Within hybrid DFT (HSE06), Hf3Cu [P4/mmm] (on the lattice of Hf3Pd) is found to have a frequency of the lowest Γ-point optical mode (negative values denote imaginary frequencies) of 83.89 cm^-1.
Within Stillinger-Weber (force field), Cd2Hg2SeS2Te [Pm] (-2% uniaxial strain along [010]) is found to have a frequency of the lowest Γ-point optical mode (negative values denote imaginary frequencies) of 50.81 cm^-1.
L12 MnNi3 [Pm-3m] (-2% uniaxial strain along [110]) was studied in MEAM (force field), where its frequency of the lowest Γ-point optical mode (negative values denote imaginary frequencies) equals 211.1 cm^-1.
Within PET-OMat-S (machine-learned potential), Zr5In [P-62m] is found to have a frequency of the lowest Γ-point optical mode (negative values denote imaginary frequencies) of 81.71 cm^-1.